DFT results

[PBE] PbSnCTe (R3m, no. 160), under uniaxial strain of +2% in the [11-20] direction: density of states within about 0.2 eV of the Fermi level = 0.326 states/eV per atom
[LDA (VWN)] ZrTiN2 (P-6m2, no. 187): density of states within about 0.2 eV of the Fermi level = 0.275 states/eV per atom